Calculated properties

compound & space group & case & functional & remark & result \\
\hline
Ti3AgS6 & R-3 & (11-20) surface, 5.8 Å film & BEEF-vdW & - & work function 5.25 eV \\
rhombohedral Ru$_{3}$Te$_{8}$ & R-3 & neutral Ru$_{\mathrm{Te}}$ (3-fold site), ruthenium-rich, 33 atoms/cell & r²SCAN & - & formation energy 2.79 eV \\
tetragonal PdAsO$_{4}$(110) slab & I4$_{1}$md & 6.9 Å thin film & HSE06 & - & work function 7.81 eV \\
Zn5SSe4 & I-4 & - & AK13 & - & hole mass (harmonic mean over directions) 0.415 m_e \\
cubic Pt$_{3}$Rh(111) slab & Pm-3m & 9.0 Å thin film & GGA-PBEsol & - & surface energy 1.98 J/m2 \\
HfZr2Ni4Bi4 & Fmm2 & - & mBEEF & - & calculated widest gap near the Fermi level 0.426 eV; calculated gap between filled and empty levels 0.426 eV \\
Sn3S4Se2 & - & neutral S-on-Se antisite in a sheet, 36-atom cell & HSE06 & - & calculated widest gap near the Fermi level 2.034 eV; calculated gap between filled and empty levels 2.034 eV \\
trigonal CrMgCs$_{2}$H$_{6}$ & P-3m1 & - & HSE06 & - & bulk modulus 20 GPa \\
Mg2ZnSi & Amm2 & (010) surface, 7.8 Å film & r²SCAN & - & density of states within about 0.2 eV of the Fermi level 0.419 states/eV per atom \\
TiNb2Ge6 & C222 & (001) surface, 6.8 Å film & HISS & - & calculated band gap 0.00 eV \\
rhombohedral AuNiPd$_{2}$(11-20) slab & R-3m & 4.1 Å thin film & GGA-PBEsol & - & net magnetic moment 0.38 μB/atom \\
orthorhombic GaRhYCa(010) slab & Amm2 & 8.1 Å thin film & HSE12s & - & density of states within about 0.2 eV of the Fermi level 0.535 states/eV per atom \\
La$_{2}$CaO$_{2}$ & - & (101) slab, approximately 12 Å thick, indexed in the ordered unit cell, with Pr on the outermost La sites & GGA-PBEsol & - & density of states within about 0.2 eV of the Fermi level 1.615 states/eV per atom; spin polarisation near the Fermi level 48.73 %; largest spin moment on one atom 2.009 μB \\
triclinic YPSe$_{4}$ & P-1 & 2D sheet, 2 layers thick & LDA & - & mean electron effective mass 0.78 m_e \\
orthorhombic MnGdCsSe$_{3}$ & Cmcm & I$_{\mathrm{Se}}$ (next to 2 Mn), 1 of 18 replaced & r²SCAN & not the ground state & calculated widest gap near the Fermi level 1.281 eV; calculated gap between filled and empty levels 0.000 eV \\
trigonal WHfSi$_{2}$C$_{4}$ & P3m1 & Ge$_{\mathrm{C}}$ (next to 4 Si), 1 of 16 replaced & HSE06 & - & density of states within about 0.4 eV of the Fermi level 0.267 states/eV per atom \\